DD-RSH-CAM predicts that W_i in ordered In0.125Al0.875N (Cm, No. 8) (an ordered alloy) has a shortest W–N separation, defect charge +6 of 1.80 Å, a shortest W–N separation, defect charge +4 of 1.80 Å, a shortest W–N separation, defect charge +3 of 2.10 Å, a shortest W–N separation, defect charge +2 of 2.12 Å, a shortest W–N separation, defect charge +1 of 2.24 Å and a shortest W–N separation, defect charge 0 of 1.86 Å.

DFT-r2SCAN predicts that W on Al's site in wurtzite AlN (P63mc) has a shortest W–N separation, defect charge +1 of 1.99 Å, a magnitude of the W displacement from its lattice site for defect charge +1 of 0.19 Å, a shortest W–N separation, defect charge -1 of 2.06 Å, a magnitude of the W displacement from its lattice site for defect charge -1 of 0.53 Å, a shortest W–N separation, defect charge -2 of 2.11 Å and a magnitude of the W displacement from its lattice site for defect charge -2 of 0.26 Å.